Simulation summary

Within HSE06, a substitutional arsenic impurity at the silicon site in orthorhombic RuNi3Si8 (Fmmm) (1 in 16) is found to have a DOS near E_F (about ±0.4 eV) of 0.169 states/eV per atom. A neutral Ag-on-La antisite (next to 3 Ag and 4 Ni) in La2NiAg (P21/m) (32-atom cell) was studied in vdW-DF2, where its DOS near E_F (about ±0.4 eV) equals 0.901 states/eV per atom.